Simulation summary

Q: What does DFT-r2SCAN give for tetragonal SiS2?
A: The magnetic moment is 0.00 μB/atom.

Task: estimate the DFT-r2SCAN result for Ca1 Ge2 O7 Zr1 in C2.
Answer: magnetic moment 0.00 μB/atom

Q: What does DFT-HSE06 give for Mg3 S1 Se2 in Cc?
A: The magnetic moment is 0.00 μB/atom.

Q: What does HSE06+D3 give for Ge1 Hf1 S3 in Pnma?
A: The magnetic moment is 0.00 μB/atom.

Q: What does DFT-r2SCAN give for C4 Ga1 Ti6 in Cmcm?
A: The magnetic moment is 0.00 μB/atom.

Q: What does HSE06+D3 give for Al1 Se1 in R-3m?
A: The magnetic moment is 0.00 μB/atom.

Task: estimate the DFT-r2SCAN result for As1 Cr1 Ti1 in P-62m.
Answer: magnetic moment 0.70 μB/atom

Task: estimate the DFT-r2SCAN result for N5 Sc4 Zr1 in C2/m.
Answer: magnetic moment 0.00 μB/atom

Q: What does DFT-PBEsol give for Au1 In1 Sr1 in Pnma?
A: The magnetic moment is 0.00 μB/atom.

Task: estimate the DFT-r2SCAN result for Ir1 O4 Rh1 in Cmmm.
Answer: magnetic moment 0.00 μB/atom

Q: What does DFT-r2SCAN give for La3Fe5O12 garnet?
A: The magnetic moment is 0.25 μB/atom.

Task: estimate the PBE0 result for Cs2 S3 Sn1 in C2/m.
Answer: magnetic moment 0.00 μB/atom